## HfTa2Nb2N5 [I4/mmm], I4mm order with 0% unlike pairs
PET-OMat-S (machine-learned potential) results
relative energy taking the I4mm atomic ordering with 40% unlike-species pairs as zero: 15.68 meV/atom